formula & symmetry & system & method & remark & result \\
\hline
WMo$_2$S$_6$ & Cm & 2D sheet, 1-layer-thick film & HSE06@PBE & - & electron affinity 3.6 eV \\
W$_3$MoTe$_8$ & Pm & - & optB86b-vdW & doubtful: it includes the strain energy of another functional's geometry & formation energy per atom -0.1 eV per atom \\
PbZrBr$_6$ & P312 & - & SevenNet-0+D3(BJ) (machine-learned potential) & - & formation energy per atom -1.5 eV per atom \\
PbCdTe$_2$ & R$\bar{3}$m & - & r2SCAN & doubtful & electronic density of states near the Fermi level (within about 0.4 eV) 0.092 states/eV per atom \\